{"formula": "orthorhombic Pca2₁ HfO2 with Zr on 25% of cation sites, the dopants ordered in consecutive neighbouring cation planes perpendicular to the polar phase's a axis", "case": "zero stress, Hf24Zr8O64 supercell, single domain, axis 1 ∥ long axis, axis 3 ∥ P (fluorite reference)", "xc": "r2SCAN+rVV10", "remark": "not checked against measurements", "33 component of the piezoelectric stress tensor e [C/m2]": -1.46, "31 component of the piezoelectric stress tensor e [C/m2]": -1.58, "32 component of the piezoelectric stress tensor e [C/m2]": -1.56, "15 component of the piezoelectric stress tensor e [C/m2]": -0.24, "24 component of the piezoelectric stress tensor e [C/m2]": 0.66}
{"formula": "Y-substituted wurtzite Al0.67Sc0.33N (16.7% cation-site substitution)", "case": "(0001) layer biaxially strained by 0%, one quasi-random Al24Sc16Y8N48 structure, one polar domain", "xc": "PBEsol", "remark": "not checked against measurements", "33 component of the piezoelectric stress tensor e [C/m2]": 3.20, "31 component of the piezoelectric stress tensor e [C/m2]": -0.86, "15 component of the piezoelectric stress tensor e [C/m2]": -0.23, "e31,eff of a substrate-clamped thin film [C/m2]": -3.66}
{"formula": "wurtzite AlN doped with O (6.25% of anion sites), charge-compensated by cation vacancies (2.08% of cation sites)", "case": "(0001) film at -1% biaxial strain, Al47N45O3 cell, single domain", "xc": "r2SCAN+rVV10", "remark": "not checked against measurements", "33 component of the piezoelectric stress tensor e [C/m2]": 1.30, "31 component of the piezoelectric stress tensor e [C/m2]": -0.69, "15 component of the piezoelectric stress tensor e [C/m2]": -0.39, "e31,eff of a substrate-clamped thin film [C/m2]": -1.04}
{"formula": "Hf0.5Zr0.5O2 (polar orthorhombic Pca2₁) doped with La on 6.25% of the cation sublattice and charge-balanced by vacancies on 1.56% of O sites", "case": "(111) thin film under -3% epitaxial strain, equal biaxial, one Hf15Zr15La2O63 SQS supercell, single-domain, Cartesian 1 along the longest lattice vector of the polar cell, 3 along +P with fluorite as the zero of polarization", "xc": "r2SCAN", "remark": "not checked against measurements", "33 component of the piezoelectric stress tensor e [C/m2]": -1.79, "31 component of the piezoelectric stress tensor e [C/m2]": -1.01, "32 component of the piezoelectric stress tensor e [C/m2]": -1.95, "15 component of the piezoelectric stress tensor e [C/m2]": 0.00, "24 component of the piezoelectric stress tensor e [C/m2]": 0.83}
{"formula": "polar orthorhombic (Pca21) Hf0.5Zr0.5O2 with N on 1.56% of the anion sites and F on 1.56% of the anion sites", "case": "cell and ions relaxed to zero stress, single Hf16Zr16O62NF SQS cell, single-domain state, 1 along the long axis, 3 along P measured from the fluorite phase", "xc": "PBEsol", "remark": "not checked against measurements", "33 component of the piezoelectric stress tensor e [C/m2]": -1.30, "31 component of the piezoelectric stress tensor e [C/m2]": -1.49, "32 component of the piezoelectric stress tensor e [C/m2]": -1.53, "15 component of the piezoelectric stress tensor e [C/m2]": -0.24, "24 component of the piezoelectric stress tensor e [C/m2]": 0.69}
{"formula": "Sc-substituted wurtzite AlN (16.7% cation-site substitution)", "case": "zero external stress, random alloy modelled by one Al40Sc8N48 SQS, no domain walls", "xc": "r2SCAN+rVV10", "33 component of the piezoelectric stress tensor e [C/m2]": 1.99, "31 component of the piezoelectric stress tensor e [C/m2]": -0.69, "15 component of the piezoelectric stress tensor e [C/m2]": -0.29, "e31,eff of a substrate-clamped thin film [C/m2]": -1.57}
{"formula": "wurtzite GaN with Gd on 4.17% of the cation sites", "case": "stress-free, one quasi-random Ga46Gd2N48 cell, single domain", "xc": "PBEsol", "remark": "not checked against measurements", "33 component of the piezoelectric stress tensor e [C/m2]": 0.84, "31 component of the piezoelectric stress tensor e [C/m2]": -0.44, "15 component of the piezoelectric stress tensor e [C/m2]": -0.31, "e31,eff of a substrate-clamped thin film [C/m2]": -0.68}
{"formula": "wurtzite GaN with Zn on 8.33% of the cation sites and Si on 8.33% of the cation sites", "case": "(0001) film at +2% biaxial strain, one quasi-random Ga40Zn4Si4N48 cell, single domain", "xc": "PBEsol", "remark": "not checked against measurements", "33 component of the piezoelectric stress tensor e [C/m2]": 0.97, "31 component of the piezoelectric stress tensor e [C/m2]": -0.23, "15 component of the piezoelectric stress tensor e [C/m2]": -0.18, "e31,eff of a substrate-clamped thin film [C/m2]": -0.48}
{"formula": "Zn and Hf co-doped wurtzite AlN (16.7% and 16.7% of cation sites, respectively)", "case": "zero external stress, random alloy modelled by one Al32Zn8Hf8N48 SQS, no domain walls", "xc": "r2SCAN+rVV10", "remark": "not checked against measurements", "33 component of the piezoelectric stress tensor e [C/m2]": 2.11, "31 component of the piezoelectric stress tensor e [C/m2]": -0.66, "15 component of the piezoelectric stress tensor e [C/m2]": -0.30, "e31,eff of a substrate-clamped thin film [C/m2]": -1.64}
{"formula": "Mg and V co-doped wurtzite AlN (25% and 12.5% of cation sites, respectively)", "case": "zero external stress, random alloy modelled by one Al30Mg12V6N48 SQS, no domain walls", "xc": "HSE06", "remark": "not checked against measurements", "33 component of the piezoelectric stress tensor e [C/m2]": 1.60, "31 component of the piezoelectric stress tensor e [C/m2]": -0.50, "15 component of the piezoelectric stress tensor e [C/m2]": -0.19, "e31,eff of a substrate-clamped thin film [C/m2]": -1.20}
{"formula": "Mg and Ti co-doped wurtzite AlN (8.33% and 8.33% of cation sites, respectively)", "case": "(0001) layer biaxially strained by -3%, one quasi-random Al40Mg4Ti4N48 structure, one polar domain", "xc": "r2SCAN+rVV10", "remark": "not checked against measurements", "33 component of the piezoelectric stress tensor e [C/m2]": 1.18, "31 component of the piezoelectric stress tensor e [C/m2]": -0.76, "15 component of the piezoelectric stress tensor e [C/m2]": -0.48, "e31,eff of a substrate-clamped thin film [C/m2]": -1.12}
{"formula": "HfO2 (polar orthorhombic Pca2₁) doped with Mg on 3.12% of the cation sublattice and charge-balanced by vacancies on 1.56% of O sites", "case": "(001) thin film under +3% epitaxial strain, equal biaxial, one Hf31MgO63 SQS supercell, single-domain, Cartesian 1 along the longest lattice vector of the polar cell, 3 along +P with fluorite as the zero of polarization", "xc": "r2SCAN+rVV10", "remark": "not checked against measurements", "33 component of the piezoelectric stress tensor e [C/m2]": -2.37, "31 component of the piezoelectric stress tensor e [C/m2]": -3.96, "32 component of the piezoelectric stress tensor e [C/m2]": -2.18, "15 component of the piezoelectric stress tensor e [C/m2]": -0.78, "24 component of the piezoelectric stress tensor e [C/m2]": 0.26}
{"formula": "Mg and Hf co-doped wurtzite AlN (8.33% and 8.33% of cation sites, respectively)", "case": "(0001) layer biaxially strained by 0%, one quasi-random Al40Mg4Hf4N48 structure, one polar domain", "xc": "PBEsol", "remark": "not checked against measurements", "33 component of the piezoelectric stress tensor e [C/m2]": 2.00, "31 component of the piezoelectric stress tensor e [C/m2]": -0.70, "15 component of the piezoelectric stress tensor e [C/m2]": -0.33, "e31,eff of a substrate-clamped thin film [C/m2]": -1.52}
{"formula": "wurtzite GaN with Nd on 25% of the cation sites", "case": "stress-free, one quasi-random Ga36Nd12N48 cell, single domain", "xc": "r2SCAN", "remark": "not checked against measurements", "33 component of the piezoelectric stress tensor e [C/m2]": 1.09, "31 component of the piezoelectric stress tensor e [C/m2]": -0.59, "15 component of the piezoelectric stress tensor e [C/m2]": -0.39, "e31,eff of a substrate-clamped thin film [C/m2]": -1.04}
{"formula": "B-substituted wurtzite GaN (16.7% cation-site substitution)", "case": "(0001) layer biaxially strained by 0%, one quasi-random Ga40B8N48 structure, one polar domain", "xc": "PBEsol", "remark": "not checked against measurements; functionals disagree widely", "33 component of the piezoelectric stress tensor e [C/m2]": -0.34}
{"formula": "polar Pca2₁ phase of HfO2 with 12.5 cat.% Ce", "case": "cell and ions relaxed to zero stress, single Hf28Ce4O64 SQS cell, single-domain state, 1 along the long axis, 3 along P measured from the fluorite phase", "xc": "LDA", "remark": "not checked against measurements", "33 component of the piezoelectric stress tensor e [C/m2]": -1.60, "31 component of the piezoelectric stress tensor e [C/m2]": -1.08, "32 component of the piezoelectric stress tensor e [C/m2]": -1.24, "15 component of the piezoelectric stress tensor e [C/m2]": -0.07, "24 component of the piezoelectric stress tensor e [C/m2]": 0.72}
{"formula": "orthorhombic Pca2_1 ZrO2 with Al and Ti on 12.5% and 6.25% of the cation sites and compensating V_O on 3.12% of the O sites", "case": "cell and ions relaxed to zero stress, single Zr26Al4Ti2O62 SQS cell, single-domain state, 1 along the long axis, 3 along P measured from the fluorite phase", "xc": "HSE06", "remark": "not checked against measurements; the polar phase is strongly distorted", "33 component of the piezoelectric stress tensor e [C/m2]": -2.00, "31 component of the piezoelectric stress tensor e [C/m2]": -2.10, "32 component of the piezoelectric stress tensor e [C/m2]": -1.43, "15 component of the piezoelectric stress tensor e [C/m2]": -0.24, "24 component of the piezoelectric stress tensor e [C/m2]": 0.36}
{"formula": "HfO2 (polar orthorhombic Pca2₁) doped with In on 12.5% of the cation sublattice and charge-balanced by vacancies on 3.12% of O sites", "case": "cell and ions relaxed to zero stress, single Hf28In4O62 SQS cell, single-domain state, 1 along the long axis, 3 along P measured from the fluorite phase", "xc": "r2SCAN+rVV10", "remark": "not checked against measurements", "33 component of the piezoelectric stress tensor e [C/m2]": -1.19, "31 component of the piezoelectric stress tensor e [C/m2]": -1.35, "32 component of the piezoelectric stress tensor e [C/m2]": -1.12, "15 component of the piezoelectric stress tensor e [C/m2]": -0.12, "24 component of the piezoelectric stress tensor e [C/m2]": 0.58}
{"formula": "Mg and Si co-doped wurtzite Al0.75Sc0.25N (2.08% and 2.08% of cation sites, respectively)", "case": "zero external stress, random alloy modelled by one Al34Sc12SiMgN48 SQS, no domain walls", "xc": "PBEsol", "remark": "not checked against measurements", "33 component of the piezoelectric stress tensor e [C/m2]": 2.28, "31 component of the piezoelectric stress tensor e [C/m2]": -0.72, "15 component of the piezoelectric stress tensor e [C/m2]": -0.29, "e31,eff of a substrate-clamped thin film [C/m2]": -2.00}
{"formula": "Sc-substituted wurtzite AlN (25% cation-site substitution)", "case": "(0001) layer biaxially strained by -2%, one quasi-random Al36Sc12N48 structure, one polar domain", "xc": "r2SCAN+rVV10", "remark": "not checked against measurements", "33 component of the piezoelectric stress tensor e [C/m2]": 1.66, "31 component of the piezoelectric stress tensor e [C/m2]": -0.77, "15 component of the piezoelectric stress tensor e [C/m2]": -0.42, "e31,eff of a substrate-clamped thin film [C/m2]": -1.51}
{"formula": "Zn and Nb co-doped wurtzite GaN (25% and 12.5% of cation sites, respectively)", "case": "zero external stress, random alloy modelled by one Ga30Zn12Nb6N48 SQS, no domain walls", "xc": "r2SCAN+rVV10", "remark": "not checked against measurements", "33 component of the piezoelectric stress tensor e [C/m2]": 1.08, "31 component of the piezoelectric stress tensor e [C/m2]": -0.39, "15 component of the piezoelectric stress tensor e [C/m2]": -0.22, "e31,eff of a substrate-clamped thin film [C/m2]": -0.78}
{"formula": "Gd-substituted wurtzite AlN (8.33% cation-site substitution)", "case": "(0001) layer biaxially strained by -2%, one quasi-random Al44Gd4N48 structure, one polar domain", "xc": "r2SCAN+rVV10", "remark": "not checked against measurements", "33 component of the piezoelectric stress tensor e [C/m2]": 1.23, "31 component of the piezoelectric stress tensor e [C/m2]": -0.72, "15 component of the piezoelectric stress tensor e [C/m2]": -0.51, "e31,eff of a substrate-clamped thin film [C/m2]": -1.11}
{"formula": "wurtzite Al0.67Sc0.33N carrying Hf on the cation sublattice at 2.08% site occupancy and C on the anion sublattice at 2.08% site occupancy", "case": "zero external stress, random alloy modelled by one Al31Sc16HfCN47 SQS, no domain walls", "xc": "r2SCAN", "remark": "not checked against measurements", "33 component of the piezoelectric stress tensor e [C/m2]": 2.63, "31 component of the piezoelectric stress tensor e [C/m2]": -0.72, "15 component of the piezoelectric stress tensor e [C/m2]": -0.20, "e31,eff of a substrate-clamped thin film [C/m2]": -2.44}
{"formula": "Hf0.5Zr0.5O2 (polar orthorhombic Pca2₁) doped with Y on 6.25% of the cation sublattice and charge-balanced by vacancies on 1.56% of O sites", "case": "(001) thin film under -2% epitaxial strain, equal biaxial, one Hf15Zr15Y2O63 SQS supercell, single-domain, Cartesian 1 along the longest lattice vector of the polar cell, 3 along +P with fluorite as the zero of polarization", "xc": "r2SCAN+rVV10", "remark": "not checked against measurements", "33 component of the piezoelectric stress tensor e [C/m2]": -0.91, "31 component of the piezoelectric stress tensor e [C/m2]": -0.58, "32 component of the piezoelectric stress tensor e [C/m2]": -1.70, "15 component of the piezoelectric stress tensor e [C/m2]": 0.01, "24 component of the piezoelectric stress tensor e [C/m2]": 0.78}